Simulation summary

1. reaction IrCp(CO)* → Ir(CO)* + (Cp)* on Ir(211): harmonic transition-state theory on optB88-vdW//rev-vdW-DF2 (remark: the same calculation in rev-vdW-DF2 missed its lab check on barriers; the barrier may be far too high, as the top wasn't joined to the reactant; no saddle, as the path falls straight to the products) log10 of the backward rate constant in site⁻¹ s⁻¹ at 300 °C and unit coverages 5.7
2. dissociation of adsorbed Al(CH₃)₃ into adsorbed Al(CH₃)₂ and CH₃ on the Al/Ni-terminated NiAl(110) surface bearing 3.2 CH₂CHCH₂ per nm², 0.94 nm² cell: harmonic transition-state theory on r2SCAN+rVV10//rev-vdW-DF2 (remark: the same calculation in rev-vdW-DF2 missed its lab check on clean surfaces' barriers; the saddle has no imaginary mode on a rigid slab) log10 of the backward rate constant in site⁻¹ s⁻¹ at 300 °C and unit coverages 6.6
3. reaction RhCp(CO)2* → RhCp(CO)* + CO* on Rh(100): harmonic transition-state theory on optB88-vdW//rev-vdW-DF2 (remark: the same calculation in rev-vdW-DF2 missed its lab check on barriers; a ligand is bound by another atom than usual; an adsorbate's ring lies on the surface, and has nearly left its metal) log10 of the backward rate constant in site⁻¹ s⁻¹ at 300 °C and unit coverages 8.3
4. Ru(tmm)(CO)₃* → Ru(CO)₃* + tmm* on the Ru(0001) surface, tmm: trimethylenemethane: harmonic transition-state theory on rev-vdW-DF2 (remark: this method missed its lab check on barriers; a ligand is bound by another atom than usual; DFT didn't follow the whole path) log10 of the backward rate constant in site⁻¹ s⁻¹ at 300 °C and unit coverages -0.4